First-principles data

## InGaZnO4 quenched into the amorphous state at 270 K ps⁻¹, O atom (bonded to 1 In and 3 Zn; 3.07 Å from the defect) at an O vacancy holding two H (charge +2; as one H on metal and a hydroxyl; the missing O was bonded to 2 In and 1 Ga; nearest metals Ga at 1.8 Å, In at 2.4 Å, Zn at 2.9 Å, In at 3.0 Å and In at 3.7 Å)
r2SCAN results
remark: not checked against measurements; a learned potential made the glass; without the cell's charged background, about 0.2 eV higher per unit of positive charge; with the core hole its sign may differ
initial-state O 1s core-level shift (CLS) from the mean O binding energy in the defect-free film: -0.09 eV
defect-induced initial-state shift in the O 1s binding energy of the same atom: -0.04 eV